According to r2SCAN on HSE06 geometries, Ni_Ti in rutile titanium(IV) oxide (charge -2, spin 1, about D2h symmetry, nucleus: O with 2 Ti at 1.87 Å and 1 Ni at 2.04 Å, 2.04 Å from the atom with the most spin, mean of 2 alike) has a CQ(¹⁷O) of -2.04 MHz and a N↑ − N↓ in the atom's Voronoi cell of 0.027 electrons.
According to transition-state theory on HSE06-D3(BJ)//r2SCAN+rVV10, the reaction B-O-H* + ZnEt2 → B-O-ZnEt* + C2H6 (next cycle's ligand exchange; following O-H* + BCl3 → O-BCl2* + HCl and then O-BCl2* + H2O → O-BCl(OH)* + HCl and then O-BCl(OH)* + H2O → O-B(OH)2* + HCl; the grafted B is bonded to one O of the surface) on α-cristobalite SiO2(101) surface with 4.9 single silanol groups/nm² (in-plane supercell area of 1.63 nm²) (remark: r2SCAN+rVV10 missed its lab check on barriers) has a base-10 logarithm of the forward reaction rate constant (s⁻¹) from the adsorbed complex at 300 °C of 6.8 and a base-10 logarithm of the forward reaction rate constant (s⁻¹) from the adsorbed complex at 400 °C of 7.6.
At the r2SCAN level, an In atom (bonded to 5 O at 2.04 to 2.19 Å) in amorphous 10:1:1 indium-gallium-zinc oxide (quenched sample no. 7, free of defects) (remark: such values missed their lab check, which had only other elements; a learned potential made the glass) shows a ¹¹⁵In C_Q of 280 MHz and a quadrupolar asymmetry of 0.78.
According to binary-encounter-Bethe (BEB) theory on Hartree-Fock orbitals with an ωB97M-V threshold, gaseous ZnMe (name: methylzinc) (remark: this method missed its lab check) has a maximum total EI cross section of 6.50 Å².